DFT results

Formula & Case & Theory & Remark & Result \\
\hline
Ge(110) with one F on each top Ge atom & etch step F(g) → F (on the site's own Ge), with the surface's Ge-Ge (the named bond) parted (the first reaction of F• near the Ge-Ge chain bond of (*Ge)(*GeF)GeF2; once the site has reacted with 1 F2), 1.36 nm² slab cell & r2SCAN+rVV10 & - & difference in zero-point vibrational energy between the product and the separated reactants 0.06 eV \\
amorphous SiO2 with 4.1 OH per nm² & reaction O-H* + O-WCl5* → (O)2WCl4* + HCl (later ligand exchange; following O-H* + WCl6 → O-WCl5* + HCl; the grafted W is bonded to one O of the surface), 1.45 nm² cell & r2SCAN+rVV10 & may be largely strain; one patch of a glass that a learned potential made & zero-point vibrational contribution to the energy of reaction to the separated products -0.14 eV \\